First-principles data

HSE06 on r2SCAN geometries run on non-crystalline In-Ga oxide of metal composition In:Ga = 1:5, O atom (bonded to 3 Ga at 1.86 to 1.95 Å) (the higher in coupling of 2 such), defect-free, quenched sample 7 (remark: such values missed their lab check; a learned potential made the glass) finished: ¹⁷O quadrupole coupling C_Q (eQV_zz/h) = 5.55 MHz
HSE06 on r2SCAN geometries run on amorphous In-Zn oxide (In:Zn = 5:1), O atom (bonded to 4 In; 3.86 Å from the defect) at two interstitial H from a split H2 (charge 0; as one H on metal and a hydroxyl; the metals nearest to either H are In at 1.8 Å, Zn at 2.3 Å, In at 2.6 Å, In at 2.8 Å and In at 3.2 Å) (remark: such values missed their lab check; a learned potential made the glass) finished: ¹⁷O quadrupole coupling C_Q (eQV_zz/h) = -1.66 MHz
HSE06 on r2SCAN geometries run on amorphous In-Ga-Zn oxide (In:Ga:Zn = 1:4:1), O atom (bonded to 1 In, 1 Ga and 1 Zn; 3.33 Å from the defect) at interstitial H (charge -1; as H on metal; nearest metals In at 1.9 Å, Ga at 1.9 Å, Zn at 2.6 Å, Ga at 2.8 Å and Zn at 3.1 Å) (remark: such values missed their lab check; a learned potential made the glass; usually not the lowest form at this charge; includes a lasting rearrangement of the glass) finished: ¹⁷O quadrupole coupling C_Q (eQV_zz/h) = 5.33 MHz
LAK on r2SCAN geometries run on non-crystalline Ga-Zn oxide of metal composition Ga:Zn = 5:1, O atom (bonded to 3 Ga; 2.65 Å from the defect) at an O vacancy (charge 0; the missing O was bonded to 3 Ga; nearest metals Ga at 1.4 Å, Ga at 1.6 Å, Ga at 2.0 Å, Ga at 2.8 Å and Zn at 3.1 Å) (remark: such values missed their lab check; a learned potential made the glass) finished: ¹⁷O quadrupole coupling C_Q (eQV_zz/h) = 5.35 MHz
LAK on r2SCAN geometries run on non-crystalline Ga-Zn oxide of metal composition Ga:Zn = 1:1, O atom (bonded to 1 Ga and 2 Zn; 2.71 Å from the defect) at an O vacancy with one H 3.9 Å away (charge -1; as H on metal; the missing O was bonded to 3 Ga; the metals nearest to the vacant site are Ga at 1.3 Å, Ga at 1.5 Å, Zn at 1.8 Å, Zn at 3.2 Å and Zn at 3.3 Å) (remark: such values missed their lab check; a learned potential made the glass; metals trap two of the electrons) finished: ¹⁷O quadrupole coupling C_Q (eQV_zz/h) = 4.49 MHz
LAK on r2SCAN geometries run on amorphous Ga2O3 (a-Ga2O3), O atom (bonded to 3 Ga; 2.72 Å from the defect) at an O vacancy with one H 2.5 Å away (charge -1; as H on metal; the missing O was bonded to 3 Ga; the metals nearest to the vacant site are Ga at 1.1 Å, Ga at 1.6 Å, Ga at 2.5 Å, Ga at 3.1 Å and Ga at 3.4 Å) (remark: such values missed their lab check; a learned potential made the glass; metals trap two of the electrons) finished: ¹⁷O quadrupole coupling C_Q (eQV_zz/h) = 6.09 MHz
r2SCAN run on non-crystalline In-Zn oxide of metal composition In:Zn = 1:1, O atom (bonded to 2 In and 2 Zn at 1.96 to 2.24 Å), defect-free, quenched sample 5 (remark: such values missed their lab check; a learned potential made the glass) finished: ¹⁷O quadrupole coupling C_Q (eQV_zz/h) = -3.41 MHz, ηQ = 0.59
HSE06 on r2SCAN geometries run on non-crystalline In-Ga oxide of metal composition In:Ga = 1:2, O atom (bonded to 2 In and 1 Ga at 1.85 to 2.21 Å), defect-free, quenched sample 6 (remark: such values missed their lab check; a learned potential made the glass; the sign means little, as η is near 1) finished: ¹⁷O quadrupole coupling C_Q (eQV_zz/h) = 5.80 MHz
LAK on r2SCAN geometries run on non-crystalline Ga-Zn oxide of metal composition Ga:Zn = 2:1, O atom (neighbours Ga at 1.84 Å (which has 4 O), Ga at 1.89 Å (3 O), Zn at 2.05 Å (4 O); 2.44 Å from the defect) at an O vacancy (charge 0; the missing O was bonded to 2 Ga and 1 Zn; nearest metals Ga at 1.4 Å, Ga at 1.7 Å, Zn at 2.1 Å, Ga at 3.5 Å and Ga at 3.8 Å) (remark: such values missed their lab check; a learned potential made the glass) finished: ¹⁷O quadrupole coupling C_Q (eQV_zz/h) = -5.56 MHz, ηQ = 0.59
r2SCAN run on non-crystalline In-Zn oxide of metal composition In:Zn = 1:3, O atom (bonded to 2 In and 2 Zn; 3.21 Å from the defect) at an O vacancy with one H 2.2 Å away (charge -1; as H on metal; the missing O was bonded to 1 In and 3 Zn; the metals nearest to the vacant site are Zn at 1.6 Å, In at 1.9 Å, Zn at 2.1 Å, Zn at 2.2 Å and Zn at 3.2 Å) (remark: such values missed their lab check; a learned potential made the glass; the structure isn't a minimum in HSE06; it may ionize in a larger cell; metals trap two of the electrons, and in HSE06 such forms are almost never as stable as charge +1) finished: ¹⁷O quadrupole coupling C_Q (eQV_zz/h) = -3.01 MHz, ηQ = 0.56
r2SCAN run on non-crystalline Ga-Zn oxide of metal composition Ga:Zn = 1:5, O atom (bonded to 4 Zn; 3.15 Å from the defect) at interstitial H (charge -1; as H on metal; nearest metals Zn at 1.6 Å, Zn at 1.7 Å, Zn at 3.1 Å, Zn at 3.5 Å and Ga at 3.5 Å) (remark: such values missed their lab check; a learned potential made the glass; usually not the lowest form at this charge; includes a lasting rearrangement of the glass) finished: ¹⁷O quadrupole coupling C_Q (eQV_zz/h) = -2.66 MHz, ηQ = 0.59
LAK on r2SCAN geometries run on amorphous Ga-Zn oxide (Ga:Zn = 1:2), O atom (bonded to 1 Ga and 3 Zn; 2.59 Å from the defect) at interstitial H (charge +1; as a hydroxyl; nearest metals Zn at 2.3 Å, Zn at 2.4 Å, Ga at 2.6 Å, Zn at 2.7 Å and Zn at 3.1 Å) (remark: such values missed their lab check; a learned potential made the glass; includes a lasting rearrangement of the glass; the sign means little, as η is near 1) finished: ¹⁷O quadrupole coupling C_Q (eQV_zz/h) = 2.47 MHz
LAK on r2SCAN geometries run on a-InGaZnO (In:Ga:Zn = 2:1:3), O atom (bonded to 2 In and 2 Zn; 3.07 Å from the defect) at an O vacancy with one H 3.7 Å away (charge +1; as H on metal; the missing O was bonded to 3 In and 2 Zn; the metals nearest to the vacant site are Zn at 2.2 Å, In at 2.2 Å, In at 2.3 Å, In at 2.5 Å and Zn at 2.5 Å) (remark: such values missed their lab check; a learned potential made the glass) finished: ¹⁷O quadrupole coupling C_Q (eQV_zz/h) = -2.68 MHz
LAK on r2SCAN geometries run on amorphous In-Ga-Zn oxide (In:Ga:Zn = 1:2:1), O atom (bonded to 2 In and 2 Ga; 3.06 Å from the defect) at interstitial H (charge +1; as a hydroxyl; nearest metals Ga at 2.5 Å, Ga at 2.5 Å, Zn at 2.9 Å, In at 3.0 Å and In at 4.0 Å) (remark: such values missed their lab check; a learned potential made the glass; includes a lasting rearrangement of the glass) finished: ¹⁷O quadrupole coupling C_Q (eQV_zz/h) = -2.64 MHz
HSE06 on r2SCAN geometries run on a-InGaZnO (In:Ga:Zn = 3:2:1), O atom (bonded to 1 In, 2 Ga and 1 Zn at 1.85 to 2.32 Å), defect-free, quenched sample 7 (remark: such values missed their lab check; a learned potential made the glass) finished: ¹⁷O quadrupole coupling C_Q (eQV_zz/h) = 3.40 MHz
r2SCAN run on non-crystalline In-Ga oxide of metal composition In:Ga = 2:1, O atom (bonded to 2 In and 2 Ga at 1.98 to 2.27 Å), defect-free, quenched sample 6 (remark: such values missed their lab check; a learned potential made the glass) finished: ¹⁷O quadrupole coupling C_Q (eQV_zz/h) = 1.96 MHz, ηQ = 0.33
r2SCAN run on a-InGaZnO (In:Ga:Zn = 2:3:1), O atom (bonded to 2 Ga and 1 Zn at 1.83 to 1.92 Å), defect-free, quenched sample 4 (remark: such values missed their lab check; a learned potential made the glass) finished: ¹⁷O quadrupole coupling C_Q (eQV_zz/h) = 4.73 MHz, ηQ = 0.57
LAK on r2SCAN geometries run on non-crystalline In-Zn oxide of metal composition In:Zn = 1:5, O atom (bonded to 4 Zn; 2.97 Å from the defect) at an O vacancy (charge 0; the missing O was bonded to 4 Zn; nearest metals Zn at 1.7 Å, Zn at 1.7 Å, Zn at 1.8 Å, Zn at 2.4 Å and Zn at 3.2 Å) (remark: such values missed their lab check; a learned potential made the glass) finished: ¹⁷O quadrupole coupling C_Q (eQV_zz/h) = -1.36 MHz
HSE06 on r2SCAN geometries run on amorphous In2O3 (a-In2O3), O atom (bonded to 4 In at 2.12 to 2.20 Å), defect-free, quenched sample 5 (remark: such values missed their lab check; a learned potential made the glass) finished: ¹⁷O quadrupole coupling C_Q (eQV_zz/h) = -2.41 MHz
HSE06 on r2SCAN geometries run on non-crystalline In-Zn oxide of metal composition In:Zn = 1:2, O atom (bonded to 2 In and 2 Zn; 3.35 Å from the defect) at an O vacancy holding one H (charge -1; as H on metal; the missing O was bonded to 3 In and 2 Zn; nearest metals In at 1.8 Å, Zn at 2.1 Å, In at 2.3 Å, In at 2.8 Å and Zn at 2.9 Å) (remark: such values missed their lab check; a learned potential made the glass; it may ionize in a larger cell; metals trap two of the electrons, and in HSE06 such forms are almost never as stable as charge +1; the sign means little, as η is near 1) finished: ¹⁷O quadrupole coupling C_Q (eQV_zz/h) = -1.39 MHz
r2SCAN run on a-InGaZnO (In:Ga:Zn = 10:1:1), O atom (bonded to 2 In and 1 Ga at 1.80 to 2.12 Å), defect-free, quenched sample 6 (remark: such values missed their lab check; a learned potential made the glass) finished: ¹⁷O quadrupole coupling C_Q (eQV_zz/h) = 4.86 MHz, ηQ = 0.67
LAK on r2SCAN geometries run on non-crystalline In-Zn oxide of metal composition In:Zn = 2:1, O atom (bonded to 3 In and 1 Zn; 2.22 Å from the defect) at interstitial H (charge -1; as a hydroxyl; nearest metals Zn at 2.2 Å, In at 2.3 Å, In at 2.4 Å, In at 2.6 Å and Zn at 2.7 Å) (remark: such values missed their lab check; a learned potential made the glass; it may ionize in a larger cell; metals trap two of the electrons, and in HSE06 such forms are almost never as stable as charge +1; includes a lasting rearrangement of the glass) finished: ¹⁷O quadrupole coupling C_Q (eQV_zz/h) = 3.87 MHz
HSE06 on r2SCAN geometries run on amorphous In-Ga oxide (In:Ga = 3:1), O atom (of a hydroxyl; neighbours In at 2.24 Å (which has 6 O), In at 2.40 Å (6 O), In at 2.47 Å (6 O); H at 0.977 Å; 0.98 Å from the defect) at interstitial H (charge +1; as a hydroxyl; nearest metals In at 2.4 Å, In at 2.6 Å, In at 2.6 Å, In at 2.8 Å and In at 2.9 Å) (remark: such values missed their lab check; a learned potential made the glass) finished: ¹⁷O quadrupole coupling C_Q (eQV_zz/h) = -5.90 MHz, ηQ = 0.80
r2SCAN run on amorphous In-Ga-Zn oxide (In:Ga:Zn = 1:3:6), O atom (bonded to 1 Ga and 2 Zn; to 1 In, 1 Ga and 2 Zn without the defect; 3.49 Å from the defect) at interstitial H (charge -1; as a hydroxyl; nearest metals Zn at 2.3 Å, Zn at 2.4 Å, Ga at 2.6 Å, Zn at 2.6 Å and In at 3.0 Å) (remark: such values missed their lab check; a learned potential made the glass; metals trap two of the electrons, and in HSE06 such forms are almost never as stable as charge +1; includes a lasting rearrangement of the glass) finished: ¹⁷O quadrupole coupling C_Q (eQV_zz/h) = 4.49 MHz, ηQ = 0.49
HSE06 on r2SCAN geometries run on amorphous In-Ga-Zn oxide (In:Ga:Zn = 3:1:1), O atom (bonded to 2 In and 1 Ga; 2.75 Å from the defect) at interstitial H (charge +1; as a hydroxyl; nearest metals Ga at 2.4 Å, In at 2.6 Å, In at 2.7 Å, Zn at 2.8 Å and In at 3.0 Å) (remark: such values missed their lab check; a learned potential made the glass) finished: ¹⁷O quadrupole coupling C_Q (eQV_zz/h) = 6.01 MHz
r2SCAN run on a-InGaZnO (In:Ga:Zn = 2:1:1), O atom (bonded to 2 In, 1 Ga and 1 Zn; to 3 In without the defect; 3.93 Å from the defect) at an O vacancy (charge 0; the missing O was bonded to 3 In and 1 Zn; nearest metals In at 1.8 Å, Zn at 2.1 Å, In at 2.3 Å, In at 2.3 Å and Ga at 3.3 Å) (remark: such values missed their lab check; a learned potential made the glass) finished: ¹⁷O quadrupole coupling C_Q (eQV_zz/h) = 2.62 MHz, ηQ = 0.55
r2SCAN run on non-crystalline In-Ga oxide of metal composition In:Ga = 1:1, O atom (bonded to 2 In and 1 Ga; 3.68 Å from the defect) at interstitial H (charge +1; as a hydroxyl; nearest metals In at 2.4 Å, Ga at 2.4 Å, Ga at 2.5 Å, In at 2.6 Å and In at 3.8 Å) (remark: such values missed their lab check; a learned potential made the glass) finished: ¹⁷O quadrupole coupling C_Q (eQV_zz/h) = 5.16 MHz, ηQ = 0.23
HSE06 on r2SCAN geometries run on a-InGaZnO (In:Ga:Zn = 1:1:2), O atom (bonded to 1 Ga and 3 Zn; 3.00 Å from the defect) at an O vacancy holding one H (charge -1; as H on metal; the missing O was bonded to 1 In, 1 Ga and 2 Zn; nearest metals In at 2.0 Å, Zn at 2.0 Å, Zn at 2.1 Å, Ga at 2.2 Å and Zn at 3.4 Å) (remark: such values missed their lab check; a learned potential made the glass; metals trap two of the electrons, and in HSE06 such forms are almost never as stable as charge +1) finished: ¹⁷O quadrupole coupling C_Q (eQV_zz/h) = 3.51 MHz